Simulation summary

* BaPr2Se3 (barium praseodymium selenide) [P-3m1], (10-11) surface: r²SCAN+rVV10 γ_surf 0.8 J/m²
* Na2CaAu2 intermetallic [P4_2/mnm]: r²SCAN magnetic moment per atom 0.0 μB/atom